## Ti2Rh2Co3Ni (space group Fmmm, #69)
GGA-PBEsol results
remark: without LO-TO splitting
highest zone-center phonon: 293 cm-1

## SnGeSe4 (space group P-42c, #112)
GGA-PBEsol results
calculated band gap: 0.30 eV

## Ba2NiLi (space group R3m, #160)
PET-OMat-S (machine-learned potential) results
formation energy: 0.04 eV/atom

## Zr2GaP (space group R-3m, #166)
PET-MAD-S 1.6 (machine-learned potential) results
lowest optical phonon at the zone centre (negative if imaginary): 148.1 cm⁻¹

## Sr2ZnCd3Sn2Si2 (space group C2)
GGA-PBEsol results
density of states within about 0.2 eV of the Fermi level: 0.286 states/eV per atom

## Sr5Te4Se (space group C2/m, #12)
GGA-PBEsol results
bulk modulus: 37 GPa

## TaRh3 (space group P63/mmc, #194)
GGA-PBEsol results
formation energy: -0.60 eV/atom

## Al5B2P2As5 (space group R3m, #160)
GGA-PBEsol results
electron effective mass: 0.26 m_e